Calculated properties

| Formula | Space group | System | Theory | Remark | Result |
|---|---|---|---|---|---|
| amorphous Al2O3 surface with an OH density of 7.2 nm⁻² | - | reaction O-H* + HfCp(OMe)3 → O-Hf(OMe)3* + CpH (HfCp(OMe)3 = (cyclopentadienyl)trimethoxohafnium), supercell area of 1.11 nm² | r2SCAN+rVV10 | not checked against measurements; one patch of a glass that a learned potential made; other bonds change too; the slab has a lower form | reaction energy (from the separated reactants to the adsorbed products) -2.79 eV; reaction energy (from the separated reactants to the separated products) -2.13 eV; desorption energy of the gaseous product 0.66 eV |
| SrCo2Al9 | P6/mmm | r2SCAN-optimized geometry | LAK | - | mean Fermi velocity 7.56 ×10⁵ m/s |
| amorphous phase of In-Ga-Zn-O with 2:1:2 cation stoichiometry | - | O atom (bonded to 1 In and 3 Zn at 1.98 to 2.13 Å), quenched sample no. 2, free of defects | HSE06 on r2SCAN geometries | such values missed their lab check; a learned potential made the glass; the sign means little, as η is near 1 | quadrupole coupling C_Q of ¹⁷O -3.14 MHz |
| gaseous SiOCl2 | - | name: dichlorooxosilicon | ωB97M-V//ωB97X-D3(BJ) | - | vertical ionization energy 11.19 eV; adiabatic ionization energy 10.60 eV |